Task: estimate the r2SCAN meta-GGA result for Sc4Ir5In (P4/mmm).
Answer: scandium 3d occupation number per atom 1.9, occupied Sc 3d band centre relative to EF -3.10 eV, iridium 5d occupation number per atom 8.1, occupied Ir 5d band centre relative to EF -3.13 eV, indium 5s occupation number per atom 1.0 and occupied In 5s band centre relative to EF -7.33 eV

Task: estimate the r2SCAN meta-GGA result for Li3Sc(BO3)2 (P21/c).
Answer: scandium 3d occupation number per atom 1.2, band center ε_3d − E_VBM of occupied Sc states -3.01 eV, boron 2p occupation number per atom 1.0, band center ε_2p − E_VBM of occupied B states -4.18 eV, oxygen 2p occupation number per atom 5.1 and band center ε_2p − E_VBM of occupied O states -2.45 eV